Simulation summary

We ran GGA-PBEsol on the (10-10) face of Sc2Fe3Cu [P63/mmc] (film 12.5 angstroms in thickness) and found that its γ_surf is 2.09 J m-2. We ran r²SCAN on the (110) face of AgAs2 [P21/c] (film 11.9 angstroms in thickness) (remark: doubtful: it includes the strain energy of another functional's geometry) and found that its γ_surf is 0.64 J m-2.